germyl chloride (GeH3Cl) (Cmc21), -1% (001) biaxial strain by HSE06+D3 (remark: doubtful) -> hole mass (harmonic mean over directions) 1.595 m_e
Al1 As1 P1 Sb1 (Cm) by PBEsol -> volume 23.5 Å³/atom